DFT results

| Formula | Symmetry | System | Functional | Calculated E$_{g}$^dir [eV] |
|---|---|---|---|---|
| InGaAlP$_{3}$ | P3m1, no. 156 | +2% biaxial strain in the (10-10) plane | HSE06@PBE | 1.783 |
| Pb3Ti2SnO9 | Pm | +2% biaxial strain in the (001) plane, other dimensions held | PBE+U | 2.369 |
| YHF$_{2}$ | P4/mmm, no. 123 | - | GW (G0W0 from LDA) | 7.842 |
| Cd2Zn6SeS5Te2 | Cmm2 | +1% biaxial strain in the (001) plane | HSE06@PBE | 1.712 |